Compound & Space group & Theory & Result \\
\hline
Mn$_{2}$BiLaO$_{6}$ & R3 & a calculation of effective masses (r²SCAN on PBE0's structure, without spin-orbit coupling) & smallest principal value of the conduction-band effective mass tensor 0.92 m₀; electron effective mass in the heaviest direction 1.12 m₀; electron effective mass for density of states calculations 1.53 m₀; vertical energy gap from the conduction band edge to the next band up 1.57 eV; smallest splitting between the lowest and next conduction bands near the conduction band minimum 1.33 eV; avg. m$_{h}$* 0.79 m₀ \\
AlZnAsSe & Pmm2 & r2SCAN & smallest principal value of the conduction-band effective mass tensor 0.16 m₀; electron effective mass in the heaviest direction 0.25 m₀; electron effective mass for density of states calculations 0.19 m₀; vertical energy gap from the conduction band edge to the next band up 0.78 eV; smallest splitting between the lowest and next conduction bands near the conduction band minimum 0.73 eV; minimum eigenvalue of the hole effective-mass tensor 0.16 m₀ \\